First-principles data

r2SCAN+rVV10 predicts that HgCdSiTe<sub>4</sub> [Pc] has a ρ of 6.26 g/cm^3, a decomposition energy (negative if stable) of 0 meV per atom and a cohesive energy of the solid of 2.65 eV atom⁻¹. r2SCAN+rVV10 gives CdSbS<sub>3</sub> [P-1] a ρ of 4.67 g/cm^3, a decomposition energy (negative if stable) of 110 meV per atom and a cohesive energy of the solid of 3.02 eV atom⁻¹. r2SCAN+D4 predicts that GaPCl8 [P-4m2] has a ρ of 2.40 g/cm^3 and a decomposition energy (negative if stable) of 13 meV per atom. r2SCAN gives KInH3 [Pm-3m] a ρ of 3.48 g/cm^3, a cohesive energy of the solid of 2.09 eV atom⁻¹ and a D(E<sub>F</sub>) of 0.121 per eV per atom. optB86b-vdW gives C<sub>3</sub>H<sub>3</sub>O<sub>3</sub>N<sub>3</sub> [R32] a ρ of 1.78 g/cm^3 and a decomposition energy (negative if stable) of 10 meV per atom. PBE gives CeMn2B6 [Immm] a ρ of 6.38 g/cm^3, a decomposition energy (negative if stable) of -50 meV per atom, a cohesive energy of the solid of 6.13 eV atom⁻¹ and a D(E<sub>F</sub>) of 0.36 per eV per atom. PBEsol predicts that InBi [P4/nmm] has a ρ of 9.19 g/cm^3 and a D(E<sub>F</sub>) of 0.21 per eV per atom. r2SCAN gives BaGeTeO6 [P312] a ρ of 5.44 g/cm^3, a decomposition energy (negative if stable) of -55 meV per atom and a cohesive energy of the solid of 4.76 eV atom⁻¹. r2SCAN predicts that LiLaSbH [P3m1] has a ρ of 5.75 g/cm^3 and a cohesive energy of the solid of 3.66 eV atom⁻¹. r2SCAN+D4 gives ScBr<sub>3</sub> [R-3] a ρ of 3.86 g/cm^3 and a decomposition energy (negative if stable) of -341 meV per atom. Measurements on ScBr3 (R-3) find a density of 3.93 g/cm³ (FeCl3 type, 298 K). r2SCAN+rVV10 predicts that Ba<sub>2</sub>AcN<sub>2</sub>Cl [P-3m1] has a ρ of 6.29 g/cm^3, a decomposition energy (negative if stable) of 8 meV per atom and a cohesive energy of the solid of 4.75 eV atom⁻¹. r2SCAN+rVV10 gives CsAlTe<sub>2</sub> [I4/mcm] a ρ of 4.72 g/cm^3, a decomposition energy (negative if stable) of 20 meV per atom and a cohesive energy of the solid of 3.36 eV atom⁻¹. r2SCAN predicts that ScTa3 [Fm-3m] has a ρ of 12.91 g/cm^3, a cohesive energy of the solid of 6.75 eV atom⁻¹ and a D(E<sub>F</sub>) of 1.377 per eV per atom. r2SCAN+rVV10 predicts that beta-BaZr(PO<sub>4</sub>)<sub>2</sub> has a ρ of 3.89 g/cm^3, a decomposition energy (negative if stable) of 9 meV per atom and a cohesive energy of the solid of 6.28 eV atom⁻¹. r2SCAN+rVV10 gives CsAgZnTe2 [Cmme] a ρ of 5.95 g/cm^3 and a cohesive energy of the solid of 2.84 eV atom⁻¹. r2SCAN+rVV10 predicts that NaPb<sub>2</sub>NdS<sub>4</sub> [P4/mmm] has a ρ of 5.96 g/cm^3 and a decomposition energy (negative if stable) of 56 meV per atom.